1. orthorhombic KTlSeS (space group Ima2), +0.75% uniaxial strain along [010]: DFT-r2SCAN lowest optical phonon frequency at Γ (imaginary shown as negative) 42.13 cm-1, average ε∞ 5.962, isotropically averaged refractive index n(λ → ∞) 2.442
2. monoclinic LaGaSe₂ (space group P2₁): DFT-HSE06 conduction-band effective mass 0.35 m₀
3. Cd2Fe3Si (space group R-3m): vdW-DF-cx theoretical band-gap energy 0.00 eV
4. LaSc2Mg3 (space group P4/mmm): rMS-RPBEl theoretical band-gap energy 0.00 eV